1. alpha-Fe6Ga5: r2SCAN, from the optical spectrum free-carrier plasma frequency ωp 3.88 eV
2. Fe2MnAl (I4/mmm): r²SCAN ρ 6.35 g/cm^3, E_hull (compound itself excluded from the hull) 85 meV/atom, E_coh 4.14 eV atom⁻¹, total DOS at the Fermi energy 0.73 per eV per atom
3. AgCuHgSiS4 (I-4): r2SCAN+rVV10 ρ 5.37 g/cm^3, E_hull (compound itself excluded from the hull) -3 meV/atom
4. NbSiAs (P4/nmm): phonons alone in r2SCAN, at 300 K r2SCAN electron mean free path at 300 K, including any spin-orbit correction 13.4 nm, ρph(300 K) from r2SCAN with any SOC correction 41.07 uOhm cm
5. In4SbSe3 (I4/mmm): the Boltzmann equation for a metal (on r2SCAN's electron-phonon coupling, with PBEsol's spin-orbit correction) r2SCAN electron mean free path at 300 K, including any spin-orbit correction 5.0 nm, ρph(300 K) from r2SCAN with any SOC correction 34.15 uOhm cm, ρ(300 K) for 8 nm × 8 nm wire (r2SCAN, SOC-corrected where applicable) 49.9 uOhm cm, Drude momentum relaxation time of electrons at 300 K in r2SCAN, with any spin-orbit coupling correction included 4.9 fs, ρ_max/ρ_min over crystal directions 1.06, ρel-ph (T = 300 K, lowest-resistivity direction) 33.55 uOhm cm
6. kesterite-type Cu2MgSnSe4: HSE Δn at 248 nm (HSE06 bands) 0.119, HSE06 refractive index at 248 nm 2.74
7. CrTiVSe4 (Cm): Boltzmann equation in r2SCAN relative coherence contribution to the lattice thermal conductivity at 300 K (BTE, r2SCAN) 1.84 %, ⟨Γ/ω⟩ (phonon BTE, r2SCAN, 300 K) 0.90 %
8. Ba5Ag6 (Cmmm): r²SCAN lowest principal value of ρe-ph at 300 K from r2SCAN with any correction for spin-orbit interaction 31.88 uOhm cm
9. CsCl-type RhGa, gap: HSE06, wavelength: 193, period: 100, width: 30, height: 150: Meep, on r2SCAN extinction ratio of the wire grid at 193 nm 29.9 dB, pass-axis transmittance of the wire grid at 193 nm 27 %
10. K5Na3Ta5Nb3O24 (P1): r²SCAN magnetic moment 0.00 μB per atom
11. Na2CaP4O12 (P4/nbm), (211) face: r²SCAN (remark: perhaps lowered by a distortion) specific surface energy 0.78 J m-2
12. RbTe (P63/mmc): vdW-DF-cx heat of formation -0.82 eV atom⁻¹